DFT results

formula & symmetry & system & theory & remark & result \\
\hline
(101) tetragonal TaPt surface & P4/mmm, tetragonal & t_film = 18.4 Å & r2SCAN & - & mean NN distance 2.779 angstrom; slab thickness between the outermost nuclei 16.15 angstrom; shortest nearest-neighbor distance 2.740 angstrom \\
SnGeIn4Te8 & C2/m & sheet, 1 layer & r2SCAN+rVV10 & - & mean NN distance 2.914 angstrom; thickness t measured between outermost atomic centres 10.51 angstrom; cell length a 4.275 angstrom; length of lattice vector b 7.362 angstrom \\
(010) orthorhombic CoNiB surface & Fdd2, orthorhombic & t_film = 9.2 Å & PBEsol & - & mean NN distance 1.934 angstrom; slab thickness between the outermost nuclei 7.958 angstrom; shortest nearest-neighbor distance 1.890 angstrom \\
TiAlV2C4 & C2/m & (010) surface, 7.4 Å film & r2SCAN & - & mean NN distance 1.992 angstrom; slab thickness between the outermost nuclei 6.130 angstrom; shortest nearest-neighbor distance 1.906 angstrom \\
K2MgGeSe4 & - & (100) film, about 12 Å thick (on the ordered crystal's own axes), with S for the outermost Se & PBEsol & - & mean NN distance 2.594 angstrom; thickness t measured between outermost atomic centres 10.23 angstrom; d_NN between a substituted site and the rest of the film 2.236 angstrom \\
(100) orthorhombic SrAgAl2Si surface & Imm2, orthorhombic & t_film = 8.4 Å & r2SCAN & - & mean NN distance 2.692 angstrom; slab thickness between the outermost nuclei 6.576 angstrom; shortest nearest-neighbor distance 2.500 angstrom \\
(111) cubic TiAl3 surface & - & t_film = 4.6 Å & r2SCAN & - & mean NN distance 2.721 angstrom; slab thickness between the outermost nuclei 2.614 angstrom; shortest nearest-neighbor distance 2.708 angstrom \\
(100) tetragonal SrAu2Sn2 surface & P4/nmm, tetragonal & t_film = 4.6 Å & r2SCAN & - & mean NN distance 2.817 angstrom; slab thickness between the outermost nuclei 3.031 angstrom; shortest nearest-neighbor distance 2.706 angstrom \\
(110) cubic TiMnIrGe surface & F-43m, cubic & t_film = 10.5 Å & PBEsol & - & mean NN distance 2.524 angstrom; slab thickness between the outermost nuclei 8.777 angstrom; shortest nearest-neighbor distance 2.477 angstrom \\
(010) monoclinic Hg5SeTe4 surface & Cm, monoclinic & t_film = 9.1 Å & r2SCAN & doubtful: the cells may differ in a second way, such as a distortion that only some of them made, so their differences needn't come from the stated change & mean NN distance 2.723 angstrom; slab thickness between the outermost nuclei 7.596 angstrom \\
(110) tetragonal Zr2NbBi surface & P4/mmm, tetragonal & t_film = 7.8 Å & r2SCAN & - & mean NN distance 2.950 angstrom; slab thickness between the outermost nuclei 6.111 angstrom; shortest nearest-neighbor distance 2.886 angstrom \\
(100) tetragonal TaMo3 surface & P4/nmm, tetragonal & t_film = 9.5 Å & r2SCAN & - & mean NN distance 2.617 angstrom; slab thickness between the outermost nuclei 7.994 angstrom; shortest nearest-neighbor distance 2.499 angstrom \\
(101) tetragonal Rh2Co3 surface & I4/mmm, tetragonal & t_film = 5.1 Å & PBEsol & - & mean NN distance 2.382 angstrom; slab thickness between the outermost nuclei 4.349 angstrom; shortest nearest-neighbor distance 2.266 angstrom \\
(001) orthorhombic Ca3InN3 surface & Cmcm, orthorhombic & t_film = 7.5 Å & HSE06 & - & mean NN distance 2.197 angstrom; slab thickness between the outermost nuclei 5.448 angstrom; shortest nearest-neighbor distance 2.085 angstrom \\
(101) tetragonal Zr3NbCu2 surface & P4/mmm, tetragonal & t_film = 9.3 Å & r2SCAN & - & mean NN distance 2.754 angstrom; slab thickness between the outermost nuclei 8.228 angstrom; shortest nearest-neighbor distance 2.702 angstrom \\
Ge3Te4 & C2/m & (110) surface, 11.4 Å film & r2SCAN & - & mean NN distance 2.704 angstrom; slab thickness between the outermost nuclei 10.89 angstrom; shortest nearest-neighbor distance 2.619 angstrom \\
(110) orthorhombic SrYAgSSe2 surface & Cmcm, orthorhombic & t_film = 3.9 Å & HSE06 & - & mean NN distance 2.634 angstrom; slab thickness between the outermost nuclei 3.811 angstrom; shortest nearest-neighbor distance 2.573 angstrom \\
MgVN2 & R-3m & (11-20) surface, 7.2 Å film & r2SCAN & - & mean NN distance 1.962 angstrom; slab thickness between the outermost nuclei 5.929 angstrom; shortest nearest-neighbor distance 1.849 angstrom \\
Mg4MnPd5 & P4/mmm & (110) surface, 6.4 Å film & r2SCAN & not the ground state & mean NN distance 2.675 angstrom; slab thickness between the outermost nuclei 4.582 angstrom; shortest nearest-neighbor distance 2.600 angstrom \\
Sr4ZnIn & - & film, in (110) orientation,, ≈8 Å thick, In → Cd substitution at the outermost In sites & PBEsol & - & mean NN distance 3.319 angstrom; thickness t measured between outermost atomic centres 5.647 angstrom; d_NN between a substituted site and the rest of the film 3.323 angstrom \\
(001) monoclinic K2IrCl2Br4 surface & C2/m, monoclinic & t_film = 17.5 Å & r2SCAN & - & mean NN distance 2.620 angstrom; slab thickness between the outermost nuclei 14.78 angstrom; shortest nearest-neighbor distance 2.306 angstrom \\
(10-10) rhombohedral LaAgAl4Ge2 surface & R-3m, rhombohedral & t_film = 4.9 Å & PBEsol & - & mean NN distance 2.590 angstrom; slab thickness between the outermost nuclei 4.597 angstrom; shortest nearest-neighbor distance 2.463 angstrom \\
(100) tetragonal Cs2MoOCl5 surface & I4mm, tetragonal & t_film = 7.2 Å & HSE06 & - & mean NN distance 2.475 angstrom; slab thickness between the outermost nuclei 6.721 angstrom; shortest nearest-neighbor distance 1.662 angstrom \\
TbRh2Ge2 & I4/mmm & (100) surface, 6.1 Å film & PBEsol & - & mean NN distance 2.531 angstrom; slab thickness between the outermost nuclei 4.331 angstrom; shortest nearest-neighbor distance 2.367 angstrom \\